SrNiCuSi (P63mc) was studied in v2-sregTM, where its electronic DOS in a window of about ±0.2 eV centered on the Fermi energy equals 0.446 states/eV per atom.

LuMn2Sn2 (I4/mmm) (-4.5% biaxial strain in the (100) plane, other dimensions held) was studied in HSE (remark: not the ground state; doubtful), where its electronic DOS in a window of about ±0.2 eV centered on the Fermi energy equals 0.517 states/eV per atom, its maximum local spin moment equals 4.223 μ_B, its elastic strain energy equals 46.33 meV per atom and its average in-plane stress (tensile positive) equals -7.953 GPa.

Within r²SCAN, Ca1 Ga6 Hg1 (P4/mmm) (at 5 GPa) is found to have an electronic DOS in a window of about ±0.2 eV centered on the Fermi energy of 0.237 states/eV per atom.

SrBaAs (I4/mmm) was studied in optB88-vdW, where its electronic DOS in a window of about ±0.2 eV centered on the Fermi energy equals 0.433 states/eV per atom.